Simulation summary

Formula, Space group, Functional, Remark, Result
half-Heusler TiIrAs, F4̄3m, DFT (PBEsol), doubtful, static permittivity 26.0
orthorhombic Hf₂MoN₃, Immm, HSE06 hybrid DFT, -, energy of formation -1.27 eV/atom